Simulation summary

According to r2SCAN+rVV10, the removal of one surface atom as SiF4(g) on F-terminated Si(111) (one F per top Si atom) with 10.4 F per nm² additionally adsorbed (1.15 nm^2 surface supercell) (remark: not checked against measurements; a rebuilt layer, which a real surface needn't reach; an upper bound) has an E_removal (easiest site found, any ligands from the surface) of 0.93 eV.